## orthorhombic silicon(IV) oxide (SiO₂) (space group Imma), +1.6% biaxial strain parallel to (100)
DFT (r2SCAN) results
electron effective mass: 0.62 m_e
lab value: SiO2 (amorphous): electron mass 0.5 m_e (film, tunnelling effective mass, thermally grown thin oxide, Fowler-Nordheim tunnelling)

## Cu3Co3WO8 (space group R-3m)
DFT (r2SCAN) results
calculated gap between filled and empty bands at the mesh's k-points, which can be wider than the band gap (0 if under 0.1 eV): 0.00 eV